single F-for-O substitution in an amorphous InGaZnO4 model obtained by cooling at 270 K ps⁻¹, at an O site with original Zn–O bonds of 1.87 and 1.98 Å and In–O bonds of 2.08 and 2.22 Å by HISS (remark: a learned potential made the glass; not checked against measurements; one site in one model) → energy of the oxygen vacancy filling reaction with half a molecule of F2 (defect charge 0 unfilled and +1 filled, Fermi level at the conduction band minimum, negative if favoured) -4.37 eV, energy of the oxygen vacancy filling reaction with half a molecule of F2 (defect charge +2 unfilled and +1 filled, Fermi level at the conduction band minimum, negative if favoured) -5.85 eV